{"compound": "KRb₃Pt₂H₄", "space_group": "P4̄m2", "method": "r2SCAN", "theoretical bandgap energy [eV]": 2.11}
{"compound": "Mg₂HfO₄", "space_group": "Fd3̄m", "system": "P = 16 GPa", "method": "GLLB-SC", "theoretical bandgap energy [eV]": 8.36}
{"compound": "CdZnHg2STe3", "space_group": "Amm2", "method": "HSE06", "theoretical bandgap energy [eV]": 0.67}
{"compound": "Sc₄MoWN₈", "space_group": "F222", "method": "MS-B86bl", "theoretical bandgap energy [eV]": 0.84}
{"compound": "Ba₂Ni₂SnSbGe₄", "space_group": "Amm2", "system": "same cell size and shape as Ba₂Pt₂SnSbGe₄", "method": "HSE03+SOC", "theoretical bandgap energy [eV]": 0.00}
{"compound": "NaLiMg₂I₆", "space_group": "Cm", "method": "HSE06", "theoretical bandgap energy [eV]": 4.31}
{"compound": "Cd₂Mg₂STe₃", "space_group": "P3m1", "method": "revM11", "theoretical bandgap energy [eV]": 6.09}
{"compound": "InAl₂PAs₂", "space_group": "Cm", "method": "PBEsol+D3(BJ)", "theoretical bandgap energy [eV]": 1.23}